Simulation summary

Compound, Symmetry, Case, Theory, Result
CaMgSn, P4/nmm, at 600 K, DFT (r2SCAN), median heat-carrier MFP 12 nm; median vg of heat-carrying phonons 2.3 km/s; median lifetime of heat-carrying phonons 5.6 ps
GaAlO₃, R32, -, DFT (r2SCAN), maximum TSM electromechanical coupling k² 0.5 %; largest effective transverse piezoelectric coefficient of a clamped film 0.37 C/m²; maximum piezoelectric energy-harvesting figure of merit (FOM) 1.4 GPa